- SrSe2 (space group Pnnm, orthorhombic): CAM-B3LYP computed energy band gap 5.39 eV
- Ru2Co11NiZn2 (space group I4/mmm, tetragonal), -1% biaxial strain in the (001) plane: GGA-PBEsol computed energy band gap 0.00 eV
- LaY5IrSe2 (space group Amm2): HSE computed energy band gap 0.00 eV
- NbV2Se4Te2 (space group P3m1), no spin: MS-B86bl computed energy band gap 0.00 eV
- Al7InAs8 (space group P-3m1): HSE computed energy band gap 0.00 eV
- C6H10Cl4N4Pd (space group P-1, triclinic), on the lattice of C6H10Cl4N4Ni: optB88-vdW computed energy band gap 1.85 eV
- BaCuPSe4 (space group I-4, tetragonal): r2SCAN0 computed energy band gap 3.18 eV
- YBrClI (space group P-1, triclinic), +1% uniaxial strain along [010]: RS-DDH computed energy band gap 4.24 eV
- Ca2Pd6Ga (space group C2/m, monoclinic), +2% uniaxial strain along [100]: MGGAC computed energy band gap 0.00 eV
- ScTa3 (space group Fm-3m, cubic): WC computed energy band gap 0.00 eV
- Co3PtCu (space group R3m, rhombohedral): r²SCAN computed energy band gap 0.00 eV
- Ni3C (space group P6_322, hexagonal), +0.75% biaxial strain in the (10-10) plane: r2SCAN+rVV10 computed energy band gap 0.00 eV
- ScTe (space group P63/mmc), +1.5% biaxial strain in the (10-10) plane: HISS computed energy band gap 0.00 eV
- B2 CoGa, at 20 GPa: HISS computed energy band gap 0.00 eV
- BaCa3S4 (space group Cmmm, orthorhombic): DD-RSH-CAM computed energy band gap 3.83 eV
- chalcopyrite CuBSe2, +1% biaxial strain in the (100) plane: r2SCANh computed energy band gap 2.39 eV